DFT-PBEsol predicts that Sn4PbSe5 (C2/m, #12) has a volume of 26.7 Å³/atom.